First-principles data

tetragonal ZnGeSb2 (P-4m2, #115) / DFT (r2SCAN) / volume: 28.5 Å³ per atom